DFT results

Formula	Symmetry	Functional	Remark	Result
cubic ScCdPt4 intermetallic	F-43m, no. 216	MACE-MPA-0 (machine-learned potential)	-	Hill-averaged shear modulus G_H 50.19 GPa; E_Hill 136.4 GPa; c11 209.5 GPa; c12 137.1 GPa; c44 62.45 GPa; Poisson's ratio (Hill) 0.359
Ba2MgCdPt4In2	C222	SevenNet-0 (machine-learned potential)	-	Hill-averaged shear modulus G_H 15.38 GPa; E_Hill 42.77 GPa; highest zone-center phonon frequency of the computed cell 216.2 cm^-1; excess enthalpy over a mechanical mixture of I-4m2 BaMgPt2In and I-4m2 BaCdPt2In -0.917 meV/atom; Poisson's ratio (Hill) 0.391; longitudinal wave velocity of the polycrystalline aggregate 2.970 km s⁻¹
tetragonal Pd2CaPGe	I4mm, no. 107	MACE-MPA-0 (machine-learned potential)	-	Hill-averaged shear modulus G_H 29.82 GPa; E_Hill 80.41 GPa; c11 134.2 GPa; c12 45.48 GPa; c13 77.40 GPa; c33 132.9 GPa
rhombohedral MgPb3Se2Te2	R3m, no. 160	PET-MAD-S 1.6 (machine-learned potential)	-	Hill-averaged shear modulus G_H 20.64 GPa; E_Hill 53.41 GPa; c11 67.69 GPa; c12 30.05 GPa; c13 32.73 GPa; c33 61.98 GPa
orthorhombic Ba2PtZn intermetallic	Amm2, no. 38	PET-OMAD-S (machine-learned potential)	-	Hill-averaged shear modulus G_H 13.17 GPa; E_Hill 34.19 GPa; Poisson's ratio (Hill) 0.298; longitudinal wave velocity of the polycrystalline aggregate 2.513 km s⁻¹; transverse wave speed c_T in a polycrystalline solid 1.347 km s⁻¹; Debye temperature Θ_D from the average sound velocity 143.2 K
rhombohedral Sr2CN2O	R-3m, no. 166	MACE-MPA-0 (machine-learned potential)	-	Hill-averaged shear modulus G_H 18.58 GPa; E_Hill 51.05 GPa; c11 99.49 GPa; c12 48.40 GPa; c13 48.21 GPa; c33 120.3 GPa
trigonal Al2CaGe2O8	P-3, no. 147	rigid-ion Morse (force field)	-	Hill-averaged shear modulus G_H 42.99 GPa; E_Hill 113.2 GPa; c11 179.4 GPa; c12 92.95 GPa; c13 52.70 GPa; c33 172.9 GPa
tetragonal Zr8CoNi3 intermetallic	P422, no. 89	PET-OMat-S (machine-learned potential)	-	Hill-averaged shear modulus G_H 20.83 GPa; E_Hill 58.72 GPa; highest zone-center phonon frequency of the computed cell 205.1 cm^-1; excess enthalpy over a mechanical mixture of I4/mcm Zr2Co and I4/mcm Zr2Ni 1.819 meV/atom; Poisson's ratio (Hill) 0.409; longitudinal wave velocity of the polycrystalline aggregate 4.331 km s⁻¹
tetragonal rubidium strontium antimonide (RbSrSb)	P4/nmm, no. 129	DFT (PBEsol)	-	Hill-averaged shear modulus G_H 7.13 GPa; E_Hill 18.66 GPa; c11 30.68 GPa; c12 3.50 GPa; c13 12.67 GPa
tetragonal Ti5TaAu2 intermetallic	P-4m2, no. 115	PET-OMat-S (machine-learned potential)	-	Hill-averaged shear modulus G_H 77.47 GPa; E_Hill 197.7 GPa; c11 280.4 GPa; c12 82.44 GPa; c13 75.90 GPa; c33 292.5 GPa
trigonal ordered GaAs0.5Sb0.5	P3m1, no. 156	DFT (PBEsol)	-	Hill-averaged shear modulus G_H 33.41 GPa; E_Hill 84.15 GPa; c11 105.4 GPa; c12 39.82 GPa; c13 26.22 GPa; c33 129.2 GPa
Hg4AsP7	P1	hybrid DFT (HSE06)	-	Hill-averaged shear modulus G_H 33.79 GPa; E_Hill 85.69 GPa; highest zone-center phonon frequency of the computed cell 470.2 cm^-1; excess enthalpy over a mechanical mixture of Pna21 HgP2 and Pna21 HgAs2 8.235 meV/atom; Poisson's ratio (Hill) 0.268; longitudinal wave velocity of the polycrystalline aggregate 4.070 km s⁻¹
tetragonal calcium iridium nitride (CaIrN)	P4_2/mmc, no. 131	PET-OMAD-S (machine-learned potential)	doubtful: it relaxed to a cell whose proportions differ from the given one's by over 8%	Hill-averaged shear modulus G_H 69.56 GPa; E_Hill 177.8 GPa; c11 421.1 GPa; c12 88.32 GPa; c13 66.16 GPa; c33 123.8 GPa
rhombohedral ordered Mg0.5Zn0.5Se	R3m, no. 160	PET-OMat-S (machine-learned potential)	-	Hill-averaged shear modulus G_H 20.44 GPa; E_Hill 53.87 GPa; c11 81.54 GPa; c12 35.01 GPa; c13 30.11 GPa; c33 89.69 GPa
tetragonal barium scandium tantalum oxide (Ba2ScTaO6)	P4/mmm, no. 123	SevenNet-0 (machine-learned potential)	-	Hill-averaged shear modulus G_H 85.82 GPa; E_Hill 214.1 GPa; c11 245.8 GPa; c12 77.41 GPa; c13 86.08 GPa; c33 286.6 GPa
rhombohedral WCs3O3F3	R3, no. 146	DFT (PBEsol)	-	Hill-averaged shear modulus G_H 9.20 GPa; E_Hill 25.13 GPa; c11 45.18 GPa; c12 30.00 GPa; c13 25.22 GPa; c33 33.99 GPa
trigonal rubidium lithium iridium iodide (Rb2LiIrI6)	P-3m1, no. 164	PET-OMAD-S (machine-learned potential)	-	Hill-averaged shear modulus G_H 6.86 GPa; E_Hill 16.35 GPa; c11 18.05 GPa; c12 4.42 GPa; c13 3.40 GPa; c33 21.18 GPa
In4NP2As	P-4m2	PET-OMat-S (machine-learned potential)	-	Hill-averaged shear modulus G_H 32.17 GPa; E_Hill 82.72 GPa; c11 117.7 GPa; c12 29.93 GPa; c13 49.52 GPa; c33 86.69 GPa
rhombohedral Pt2Ag3 intermetallic	R-3m, no. 166	EAM (force field)	-	Hill-averaged shear modulus G_H 49.19 GPa; E_Hill 133.7 GPa; c11 284.8 GPa; c12 152.2 GPa; c13 106.9 GPa; c33 183.2 GPa
cubic barium scandium vanadium oxide (Ba2ScVO6)	Fm-3m, no. 225	DFT (PBEsol)	-	Hill-averaged shear modulus G_H 100.7 GPa; E_Hill 250.8 GPa; c11 294.5 GPa; c12 98.80 GPa; c44 102.6 GPa
tetragonal iridium ruthenium germanide (IrRuGe4)	P4/mmm, no. 123	MACE-MPA-0 (machine-learned potential)	-	Hill-averaged shear modulus G_H 18.11 GPa; E_Hill 52.06 GPa; c11 169.1 GPa; c12 115.0 GPa; c13 130.1 GPa; c33 160.9 GPa
tetragonal ordered CdSi0.5Ge0.5P2	I-4, no. 82	PET-OMAD-S (machine-learned potential)	-	Hill-averaged shear modulus G_H 35.58 GPa; E_Hill 92.37 GPa; highest zone-center phonon frequency of the computed cell 454.3 cm^-1; excess enthalpy over a mechanical mixture of I-42d CdGeP2 and I-42d CdSiP2 0.581 meV/atom; Poisson's ratio (Hill) 0.298; longitudinal wave velocity of the polycrystalline aggregate 5.341 km s⁻¹
Ta10NbV	C2/m	PET-OMat-S (machine-learned potential)	-	Hill-averaged shear modulus G_H 33.16 GPa; E_Hill 93.86 GPa; Poisson's ratio (Hill) 0.415; longitudinal wave velocity of the polycrystalline aggregate 3.894 km s⁻¹; transverse wave speed c_T in a polycrystalline solid 1.483 km s⁻¹; Debye temperature Θ_D from the average sound velocity 191.4 K
orthorhombic cesium magnesium zinc arsenide (CsMgZn3As3)	Pmm2, no. 25	PET-OMAD-S (machine-learned potential)	-	Hill-averaged shear modulus G_H 21.43 GPa; E_Hill 53.79 GPa; Poisson's ratio (Hill) 0.255; longitudinal wave velocity of the polycrystalline aggregate 3.554 km s⁻¹; transverse wave speed c_T in a polycrystalline solid 2.038 km s⁻¹; Debye temperature Θ_D from the average sound velocity 236.1 K
tetragonal CaZnLaAg intermetallic	P4mm, no. 99	PET-OMat-S (machine-learned potential)	-	Hill-averaged shear modulus G_H 19.68 GPa; E_Hill 50.11 GPa; c11 54.05 GPa; c12 28.60 GPa; c13 26.37 GPa; c33 60.40 GPa
tetragonal copper cadmium gallium sulfide (CuCd2GaS4)	I-4, no. 82	PET-OMAD-S (machine-learned potential)	-	Hill-averaged shear modulus G_H 24.06 GPa; E_Hill 64.80 GPa; c11 90.98 GPa; c12 62.12 GPa; c13 60.64 GPa; c33 85.83 GPa
cubic MgYZnGa intermetallic	F-43m, no. 216	PET-MAD-S 1.6 (machine-learned potential)	-	Hill-averaged shear modulus G_H 27.05 GPa; E_Hill 70.74 GPa; c11 96.84 GPa; c12 43.39 GPa; c44 27.28 GPa; Poisson's ratio (Hill) 0.307
orthorhombic ordered Sr0.5Ca0.5Co2Ge2	Cmmm, no. 65	PET-OMat-S (machine-learned potential)	-	Hill-averaged shear modulus G_H 52.24 GPa; E_Hill 128.7 GPa; Poisson's ratio (Hill) 0.231; longitudinal wave velocity of the polycrystalline aggregate 4.848 km s⁻¹; transverse wave speed c_T in a polycrystalline solid 2.866 km s⁻¹; Debye temperature Θ_D from the average sound velocity 367.1 K
orthorhombic Fe9Zn2Cd intermetallic	Cmmm, no. 65	PET-OMat-S (machine-learned potential)	-	Hill-averaged shear modulus G_H 100.2 GPa; E_Hill 251.3 GPa; highest zone-center phonon frequency of the computed cell 269.1 cm^-1; Poisson's ratio (Hill) 0.254; longitudinal wave velocity of the polycrystalline aggregate 5.822 km s⁻¹; transverse wave speed c_T in a polycrystalline solid 3.341 km s⁻¹
trigonal Ge3SeTe2	P3m1, no. 156	DFT (PBEsol)	-	Hill-averaged shear modulus G_H 32.36 GPa; E_Hill 78.70 GPa; c11 109.2 GPa; c12 22.56 GPa; c13 27.91 GPa
cubic AgYScAl intermetallic	F-43m, no. 216	SevenNet-0 (machine-learned potential)	-	Hill-averaged shear modulus G_H 15.17 GPa; E_Hill 42.21 GPa; c11 75.78 GPa; c12 59.39 GPa; c44 22.88 GPa; Poisson's ratio (Hill) 0.392
HfZrSnC	P-3m1	PET-OMat-S (machine-learned potential)	-	Hill-averaged shear modulus G_H 81.28 GPa; E_Hill 202.3 GPa; c11 231.2 GPa; c12 81.94 GPa; c13 79.57 GPa; c33 244.1 GPa